Calculated properties

According to DFT-r2SCAN, La2IrO6 in P21/c has a r2SCAN BTE mean free path Λ$_{50}$ at 50% thermal conductivity accumulation at 300 K of 37.1 nm and a relative weight of four-phonon processes in the scattering of heat-conducting phonons at 300 K (r2SCAN Boltzmann transport) of 4.6 %.
At the DFT-r2SCAN level, Ho$_4$PtSi$_3$ in Pmm2, No. 25 shows a ΔE$_f$ of -1.01 eV atom⁻¹.